Computed values

Q: What does r²SCAN+rVV10//rev-vdW-DF2 give for SiF₃CH₃ on the Si-terminated (021) facet of TiSi₂ in the C49 structure (axis convention a < c < b) (remark: the same calculation in rev-vdW-DF2 missed its lab check on binding energies)?
A: The free energy of adsorption with harmonic vibrational contributions at 200 °C and 10 Pa is 0.83 eV, the free energy of adsorption with harmonic vibrational contributions at 300 °C and 10 Pa is 1.05 eV and the free energy of adsorption with harmonic vibrational contributions at 400 °C and 10 Pa is 1.27 eV.

Q: What does rev-vdW-DF2 give for an Al(C₂H₅)₂Cl adsorbate on γ-phase TiAl(110) with Al termination (remark: this method missed its lab check on binding energies; some starts fell apart, so it may be short-lived)?
A: The free energy of adsorption with harmonic vibrational contributions at 200 °C and 10 Pa is -0.08 eV, the free energy of adsorption with harmonic vibrational contributions at 300 °C and 10 Pa is 0.21 eV and the free energy of adsorption with harmonic vibrational contributions at 400 °C and 10 Pa is 0.49 eV.

Task: estimate the optB88-vdW//rev-vdW-DF2 result for Ir(acac)(CO)2 adsorbed on Al/Ir-terminated IrAl(110) (acac: acetylacetonate) (remark: the same calculation in rev-vdW-DF2 missed its lab check on binding energies).
Answer: free energy of adsorption with harmonic vibrational contributions at 200 °C and 10 Pa -1.19 eV, free energy of adsorption with harmonic vibrational contributions at 300 °C and 10 Pa -0.89 eV and free energy of adsorption with harmonic vibrational contributions at 400 °C and 10 Pa -0.59 eV

Q: What does optB88-vdW//rev-vdW-DF2 give for CH₃ adsorbate on PtSi(011) with Si termination, indexed with axes b < a < c (remark: the same calculation in rev-vdW-DF2 missed its lab check on binding energies)?
A: The free energy of adsorption with harmonic vibrational contributions at 200 °C and 10 Pa is -1.75 eV, the free energy of adsorption with harmonic vibrational contributions at 300 °C and 10 Pa is -1.51 eV and the free energy of adsorption with harmonic vibrational contributions at 400 °C and 10 Pa is -1.28 eV.

Q: What does r²SCAN+rVV10//rev-vdW-DF2 give for CH3F adsorbed on W(110) (remark: the same calculation in rev-vdW-DF2 missed its lab check on binding energies)?
A: The free energy of adsorption with harmonic vibrational contributions at 200 °C and 10 Pa is 0.59 eV, the free energy of adsorption with harmonic vibrational contributions at 300 °C and 10 Pa is 0.80 eV and the free energy of adsorption with harmonic vibrational contributions at 400 °C and 10 Pa is 1.00 eV.

Task: estimate the r²SCAN+rVV10//rev-vdW-DF2 result for AlF3 adsorbed on Rh(211) (remark: the same calculation in rev-vdW-DF2 missed its lab check on binding energies; the slab's lower magnetic state isn't used).
Answer: free energy of adsorption with harmonic vibrational contributions at 200 °C and 10 Pa -1.04 eV, free energy of adsorption with harmonic vibrational contributions at 300 °C and 10 Pa -0.80 eV and free energy of adsorption with harmonic vibrational contributions at 400 °C and 10 Pa -0.57 eV

Q: What does optB88-vdW//rev-vdW-DF2 give for PF₃* on Co/Si-terminated CoSi(100) (remark: the same calculation in rev-vdW-DF2 missed its lab check on binding energies)?
A: The free energy of adsorption with harmonic vibrational contributions at 200 °C and 10 Pa is -0.57 eV, the free energy of adsorption with harmonic vibrational contributions at 300 °C and 10 Pa is -0.32 eV and the free energy of adsorption with harmonic vibrational contributions at 400 °C and 10 Pa is -0.07 eV.

Task: estimate the optB88-vdW//rev-vdW-DF2 result for CH₃CH(CH₃)NCH₂* on Ni/Si-terminated NiSi(111) (remark: the same calculation in rev-vdW-DF2 missed its lab check on binding energies).
Answer: free energy of adsorption with harmonic vibrational contributions at 200 °C and 10 Pa -1.05 eV, free energy of adsorption with harmonic vibrational contributions at 300 °C and 10 Pa -0.76 eV and free energy of adsorption with harmonic vibrational contributions at 400 °C and 10 Pa -0.47 eV

Q: What does optB88-vdW//rev-vdW-DF2 give for SiClF₃ surface species on a CoSi₂(111) slab with silicon termination (remark: the same calculation in rev-vdW-DF2 missed its lab check on binding energies)?
A: The free energy of adsorption with harmonic vibrational contributions at 200 °C and 10 Pa is 0.82 eV, the free energy of adsorption with harmonic vibrational contributions at 300 °C and 10 Pa is 1.04 eV and the free energy of adsorption with harmonic vibrational contributions at 400 °C and 10 Pa is 1.27 eV.

Q: What does RPBE//rev-vdW-DF2 give for CH₂CHCCH/Mo(110) (remark: the same calculation in rev-vdW-DF2 missed its lab check on binding energies)?
A: The free energy of adsorption with harmonic vibrational contributions at 200 °C and 10 Pa is -2.19 eV, the free energy of adsorption with harmonic vibrational contributions at 300 °C and 10 Pa is -1.88 eV and the free energy of adsorption with harmonic vibrational contributions at 400 °C and 10 Pa is -1.57 eV.

Q: What does rev-vdW-DF2 give for SiI₃CH₂CHCH₂ on δ-Ni₂Si(100), Ni-terminated, in the b < a < c axis setting (remark: this method missed its lab check on binding energies; some starts fell apart, so it may be short-lived)?
A: The free energy of adsorption with harmonic vibrational contributions at 200 °C and 10 Pa is -0.87 eV, the free energy of adsorption with harmonic vibrational contributions at 300 °C and 10 Pa is -0.55 eV and the free energy of adsorption with harmonic vibrational contributions at 400 °C and 10 Pa is -0.23 eV.

Q: What does optB88-vdW//rev-vdW-DF2 give for SiH₃N(CH₃)₂ surface species on a TaSi₂(101̄2) slab with silicon termination (remark: the same calculation in rev-vdW-DF2 missed its lab check on binding energies; some starts fell apart, so it may be short-lived)?
A: The free energy of adsorption with harmonic vibrational contributions at 200 °C and 10 Pa is -0.01 eV, the free energy of adsorption with harmonic vibrational contributions at 300 °C and 10 Pa is 0.29 eV and the free energy of adsorption with harmonic vibrational contributions at 400 °C and 10 Pa is 0.59 eV.

Task: estimate the rev-vdW-DF2 result for CH₂NH* on Al/Rh-terminated RhAl(110) (remark: this method missed its lab check on binding energies).
Answer: free energy of adsorption with harmonic vibrational contributions at 200 °C and 10 Pa -0.03 eV, free energy of adsorption with harmonic vibrational contributions at 300 °C and 10 Pa 0.24 eV and free energy of adsorption with harmonic vibrational contributions at 400 °C and 10 Pa 0.51 eV

Task: estimate the RPBE//rev-vdW-DF2 result for AlH₃(N(CH₃)₃) on the Al-terminated Al₃Ti(110) surface (remark: the same calculation in rev-vdW-DF2 missed its lab check on binding energies).
Answer: free energy of adsorption with harmonic vibrational contributions at 200 °C and 10 Pa 0.72 eV, free energy of adsorption with harmonic vibrational contributions at 300 °C and 10 Pa 0.99 eV and free energy of adsorption with harmonic vibrational contributions at 400 °C and 10 Pa 1.27 eV

Q: What does optB88-vdW//rev-vdW-DF2 give for adsorbed MoO₂Cl₂ on β-phase Mo₂N(001) with a mixed Mo–N termination (remark: the same calculation in rev-vdW-DF2 missed its lab check on binding energies)?
A: The free energy of adsorption with harmonic vibrational contributions at 200 °C and 10 Pa is -3.95 eV, the free energy of adsorption with harmonic vibrational contributions at 300 °C and 10 Pa is -3.65 eV and the free energy of adsorption with harmonic vibrational contributions at 400 °C and 10 Pa is -3.35 eV.

Task: estimate the optB88-vdW//rev-vdW-DF2 result for HN(CH3)2 adsorbed on Ir(111) (remark: the same calculation in rev-vdW-DF2 missed its lab check on binding energies).
Answer: free energy of adsorption with harmonic vibrational contributions at 200 °C and 10 Pa -0.23 eV, free energy of adsorption with harmonic vibrational contributions at 300 °C and 10 Pa 0.03 eV and free energy of adsorption with harmonic vibrational contributions at 400 °C and 10 Pa 0.29 eV

Q: What does optB88-vdW//rev-vdW-DF2 give for MoCl3 adsorbed on Mo/Si-terminated tetragonal MoSi2(110) (remark: the same calculation in rev-vdW-DF2 missed its lab check on binding energies)?
A: The free energy of adsorption with harmonic vibrational contributions at 200 °C and 10 Pa is -3.30 eV, the free energy of adsorption with harmonic vibrational contributions at 300 °C and 10 Pa is -3.01 eV and the free energy of adsorption with harmonic vibrational contributions at 400 °C and 10 Pa is -2.73 eV.

Q: What does rev-vdW-DF2 give for CH₃NCCH₂ surface species on a RuAl(100) slab with aluminum termination (remark: this method missed its lab check on binding energies)?
A: The free energy of adsorption with harmonic vibrational contributions at 200 °C and 10 Pa is -1.04 eV, the free energy of adsorption with harmonic vibrational contributions at 300 °C and 10 Pa is -0.74 eV and the free energy of adsorption with harmonic vibrational contributions at 400 °C and 10 Pa is -0.45 eV.

Task: estimate the r²SCAN+rVV10//rev-vdW-DF2 result for BH2OC(CF3)(CHC(CF3)(O)) adsorbed on Ru(0001) (remark: the same calculation in rev-vdW-DF2 missed its lab check on binding energies).
Answer: free energy of adsorption with harmonic vibrational contributions at 200 °C and 10 Pa -2.53 eV, free energy of adsorption with harmonic vibrational contributions at 300 °C and 10 Pa -2.22 eV and free energy of adsorption with harmonic vibrational contributions at 400 °C and 10 Pa -1.91 eV

Task: estimate the rev-vdW-DF2 result for CH₃CH(CH₃)OH/Ni(111) (remark: this method missed its lab check on binding energies).
Answer: free energy of adsorption with harmonic vibrational contributions at 200 °C and 10 Pa 0.52 eV, free energy of adsorption with harmonic vibrational contributions at 300 °C and 10 Pa 0.76 eV and free energy of adsorption with harmonic vibrational contributions at 400 °C and 10 Pa 1.01 eV

Q: What does rev-vdW-DF2 give for WF₅(ads) on Si-terminated WSi₂(112), tetragonal phase (remark: this method missed its lab check on binding energies; some starts fell apart, so it may be short-lived)?
A: The free energy of adsorption with harmonic vibrational contributions at 200 °C and 10 Pa is -0.95 eV, the free energy of adsorption with harmonic vibrational contributions at 300 °C and 10 Pa is -0.65 eV and the free energy of adsorption with harmonic vibrational contributions at 400 °C and 10 Pa is -0.36 eV.

Task: estimate the rev-vdW-DF2 result for H2 adsorbed on Al-terminated θ-CuAl2(001) (remark: this method missed its lab check on binding energies).
Answer: free energy of adsorption with harmonic vibrational contributions at 200 °C and 10 Pa 0.62 eV, free energy of adsorption with harmonic vibrational contributions at 300 °C and 10 Pa 0.74 eV and free energy of adsorption with harmonic vibrational contributions at 400 °C and 10 Pa 0.87 eV

Q: What does rev-vdW-DF2 give for atomic Cl on the mixed Al/Sc-terminated Al₃Sc(111) surface (remark: this method missed its lab check on binding energies)?
A: The free energy of adsorption with harmonic vibrational contributions at 200 °C and 10 Pa is -3.05 eV, the free energy of adsorption with harmonic vibrational contributions at 300 °C and 10 Pa is -2.85 eV and the free energy of adsorption with harmonic vibrational contributions at 400 °C and 10 Pa is -2.65 eV.

Task: estimate the rev-vdW-DF2 result for adsorbed cyclo-CH₂CH₂CH₂CH₂CHCH on the (111) surface of copper (remark: this method missed its lab check on binding energies).
Answer: free energy of adsorption with harmonic vibrational contributions at 200 °C and 10 Pa 0.57 eV, free energy of adsorption with harmonic vibrational contributions at 300 °C and 10 Pa 0.81 eV and free energy of adsorption with harmonic vibrational contributions at 400 °C and 10 Pa 1.04 eV